Computed values

r2SCAN+rVV10 predicts that a surface Ru atom (bonded to 9 Ru, and to Cl and W of the adsorbate; 0.1 Å above the adsorbate-free surface's top heavy atom; one of 2 alike) beside reacted WCl5 (split into Cl3W (on Ru) and 2 × Cl (on Ru)) on clean (0001) surface of ruthenium (surface coverage 0.99 nm⁻²) (remark: other products may be lower) has a shortest Ru–Ru bond of 2.60 Å, a longest Ru-Ru bond distance of 2.90 Å, a Ru–Cl bond length to the adsorbate of 2.48 Å and a Ru–W bond length to the adsorbate of 2.58 Å.